First-principles data

Crystal, Space group, System, Functional, "Mean relative phonon linewidth at 300 K (BTE, r2SCAN, one element's mass changed) [%]", Wave-like tunneling fraction of the lattice thermal conductivity at 300 K from the Boltzmann transport equation in r2SCAN with the mass of one element altered [%], Relative weight of four-phonon processes in the scattering of heat-conducting phonons at 300 K after changing the mass of one atomic species (r2SCAN Boltzmann transport) [%], "Phonon mean free path at 50% cumulative lattice thermal conductivity at 300 K (BTE, r2SCAN, one element's mass changed) [nm]"
Mg3VS4 (magnesium vanadium sulfide), R-3m, "temperature: 300, mass of: V, mass: 24.3", "Boltzmann equation in r2SCAN+rVV10, with V's mass set to 24.3", 1.05, 4.28, 18.1, 17.2
high-pressure cubic palladium difluoride, -, "temperature: 300, mass of: Pd, mass: 54.9", "Boltzmann equation in r2SCAN, with Pd's mass set to 54.9", 1.22, 3.83, 12.4, 22.9